Simulation summary

Calculations on the (10$\bar{1}$0) surface plane of Mg$_{3}$La$_{3}$Pd$_{2}$In (P$\bar{6}$2m) (13.0 Å thick film) with HSE06 yield a calculated energy gap of 0.0 eV.
Calculations on the (100) surface of AgAlS2 (Pna21) (9.9 Å film) with OFR2 yield a calculated energy gap of 2.0 eV. In the lab, bulk AgAlS2 (chalcopyrite, I-42d) shows a band gap of 3.13 eV.
Calculations on the (10-10) surface of AgGa3Al (P63mc) (5.1 Å film) with HSE06 yield a calculated energy gap of 0.0 eV.
Calculations on AlGa$_{7}$Ge$_{4}$O$_{20}$ (P2) with LAK yield a calculated energy gap of 3.4 eV.
With PBE0-1/3, we obtain for Li$_{2}$RaGeSe$_{4}$ (I$\bar{4}$2m) a calculated energy gap of 3.8 eV.
Calculations on Cu$_{2}$ZnIn$_{2}$Se$_{4}$S (Cm) with HSE06 yield a calculated energy gap of 0.8 eV.
Calculations on the (110) surface of ZrAu2Al (Fm-3m) (9.3 Å film) with WC yield a calculated energy gap of 0.0 eV.
With GGA-PBEsol, we obtain for the (110) surface of TaNbMoMn (F-43m) (8.8 Å film) a calculated energy gap of 0.0 eV.